DFT results

| crystal | space group | system | functional | result |
|---|---|---|---|---|
| monoclinic ordered In0.25Ga0.75N | Cm | (100) in-plane biaxial strain of +1%, no out-of-plane cell relaxation | GGA-PBE | average distance from each atom to its closest neighbor 2.002 Å; distance from gallium to the closest atom in its first coordination shell 1.952 Å; first-shell Ga bond distance (max.) 2.060 Å |
| 8H-ZnS | - | (0001) in-plane biaxial strain of +2%, no out-of-plane cell relaxation | SevenNet-l3i5 (machine-learned potential) | strain energy per atom 8.032 meV per atom; average in-plane stress (tensile positive) 3.038 GPa |
| TiGe | F-43m | - | r2SCAN+rVV10 | cell volume per atom 24.5 Å3/atom |
| rhombohedral GaLu3O6 | R3 | - | r2SCAN meta-GGA | cell volume per atom 12.6 Å3/atom |